{"compound": "LiAgAl₂Te₄", "space_group": "I4̄", "method": "HSE06 hybrid DFT", "computed Eg (direct) [eV]": 2.748}
{"compound": "Sr6Bi3I2Br", "space_group": "C2/m", "method": "r2SCAN+D3(BJ)-ATM", "formation enthalpy [eV/atom]": -1.61}
{"compound": "MgInAlO₄", "space_group": "R3m", "method": "DD-PBE0", "computed electronic band gap [eV]": 5.28}
{"compound": "PtPdSe4", "space_group": "P21/c", "system": "+3% biaxial strain in the (001) plane", "method": "r2SCAN+rVV10", "remark": "without LO-TO splitting", "highest-frequency Γ mode without LO–TO splitting [cm^-1]": 251}
{"compound": "PdNi₂Al", "space_group": "P4/mmm", "method": "DFT (PBEsol)", "net spin moment [μ_B/atom]": 0.16}
{"compound": "Ti₂VW", "space_group": "Fm3̄m", "method": "r2SCAN meta-GGA", "V/N [Å³/atom]": 15.9}
{"compound": "GaAs", "space_group": "P63/mmc", "system": "on the lattice of AlAs", "method": "DFT (PBEsol)", "ρ0λ within the basal plane [10⁻¹⁶ Ω m²]": 11.45, "ρλ figure of merit for c-axis transport [10⁻¹⁶ Ω m²]": 8.378}
{"compound": "Hg₃GeO₄", "space_group": "P1", "method": "r2SCAN+D3(BJ)", "remark": "doubtful", "hole effective mass (harmonic mean over directions) [m₀]": 1.127}
{"compound": "Ag2LiAsTe4", "space_group": "I-4", "method": "HISS+SOC", "hole effective mass (harmonic mean over directions) [m₀]": 0.223}
{"compound": "CrC₂", "space_group": "P6/mmm", "system": "on the lattice of CrB2", "method": "OFR2", "net spin moment [μ_B/atom]": 0.78}
{"compound": "FrLaO₂", "space_group": "P6₃/mmc", "system": "on the lattice of FrYO2", "method": "DFT (PBEsol)", "ε(0)": 16.5}
{"compound": "PtNi₄", "space_group": "I4/m", "method": "SevenNet-0 (machine-learned potential)", "V/N [Å³/atom]": 11.8}
{"compound": "TiV₂O₄", "space_group": "Imma", "method": "DFT (PBEsol)", "Voigt–Reuss–Hill shear modulus [GPa]": 38.61, "polycrystalline Young's modulus (Hill) [GPa]": 108.5, "maximum local spin moment [μB]": 1.827, "isotropic Poisson ratio (VRH)": 0.406, "longitudinal sound velocity vl (polycrystalline) [km s⁻¹]": 7.079, "isotropic aggregate VS [km s⁻¹]": 2.821}
{"compound": "Hf₂SnGeO₈", "space_group": "Cmm2", "method": "DFT (PBEsol)", "hole effective mass (harmonic mean over directions) [m₀]": 1.863, "Voigt–Reuss–Hill shear modulus [GPa]": 103.5, "polycrystalline Young's modulus (Hill) [GPa]": 267.3, "isotropic Poisson ratio (VRH)": 0.291, "longitudinal sound velocity vl (polycrystalline) [km s⁻¹]": 6.608}
{"compound": "Mg₂ZnSSe₂", "space_group": "Imm2", "method": "r2SCAN+D4", "V/N [Å³/atom]": 23.6}
{"compound": "PtAg₄Sn", "space_group": "C2/m", "method": "WC", "remark": "doubtful", "DOS near EF (about ±0.2 eV) [states/eV per atom]": 0.297}